HSE06 run on baddeleyite-type hafnium oxide, interstitial lithium atom adjacent to carbon incorporated on the oxygen sublattice, lowest-energy configuration for each charge state (remark: the supercell may bias an open shell's anisotropy; not checked against measurements) finished: slope of the defect formation energy versus biaxial strain in the (001) plane (tensile positive) for charge state 0 = -125 meV/%, slope of defect formation energy vs. axial tensile strain, uniaxial stress in the [100] direction, q = 0 = -70 meV/%